Simulation summary

monoclinic Ag2As2O7 (C2/m); HSE06 hybrid DFT; computed energy gap: 2.05 eV
triclinic NaBrCl3 (P1); HSE06 hybrid DFT; computed energy gap: 3.31 eV
monoclinic Cs2CaCe2S6 (C2/m); HSE06 hybrid DFT; computed energy gap: 2.47 eV
orthorhombic TmMnGe (Pnma); r2SCAN meta-GGA (remark: 4f levels left out); computed energy gap: 0.00 eV
cubic RuRhGaSn (F-43m); HSE06 hybrid DFT; computed energy gap: 0.00 eV
NaVO2(IO3)2·H2O (P21); HSE06 hybrid DFT; computed energy gap: 4.41 eV
CsRbTiO3 (C2/c); HSE06 hybrid DFT; computed energy gap: 5.38 eV
tetragonal K2NaIrCl6 (I4/m); HSE06 hybrid DFT; computed energy gap: 3.30 eV